PBEsol gives Ag1 Au2 (0 1 0) (Immm, No. 71) (10.2 Å thick) a mean nearest-neighbour distance of 2.845 Å, a film thickness (nucleus to nucleus) of 8.126 Å and a minimum distance between any two atoms of 2.826 Å.

PBE gives D023 titanium trialuminide (1 0 0) (5.8 Å thick) a mean nearest-neighbour distance of 2.757 Å, a film thickness (nucleus to nucleus) of 4.167 Å and a minimum distance between any two atoms of 2.707 Å.

PBE+D3(BJ) predicts that a sheet of CdI2-type MgI2 (P-3m1) (1 layer) has a mean nearest-neighbour distance of 2.918 Å, a distance between the outermost atomic planes of 3.365 Å and a cell length a of 4.130 Å.

PBEsol gives WZ gallium arsenide (11-20) (12.0 Å thick) a mean nearest-neighbour distance of 2.428 Å, a film thickness (nucleus to nucleus) of 10.39 Å and a minimum distance between any two atoms of 2.400 Å.

PBEsol gives a (111) slab of Li1 Zn1 (around 14 angstroms thick, outermost zinc swapped out for gallium) a mean nearest-neighbour distance of 2.580 Å, a distance between the outermost atomic planes of 12.82 Å and a nearest-neighbor distance between a substituted site and the rest of the film of 2.558 Å.

r²SCAN predicts that the (001) surface of HfTa2C3 (I4/mmm) (6.7 Å film) has a mean nearest-neighbour distance of 2.188 Å, a film thickness (nucleus to nucleus) of 4.654 Å and a minimum distance between any two atoms of 2.109 Å.

PBEsol gives As1 Na1 Sr1 (10-10) (P-62m, No. 189) (20.2 Å thick) a mean nearest-neighbour distance of 3.014 Å, a film thickness (nucleus to nucleus) of 18.85 Å and a minimum distance between any two atoms of 2.878 Å.

PBEsol gives C1 N3 Ti4 (0 1 0) (C2/m, No. 12) (4.5 Å thick) a mean nearest-neighbour distance of 2.052 Å, a film thickness (nucleus to nucleus) of 3.134 Å and a minimum distance between any two atoms of 2.002 Å.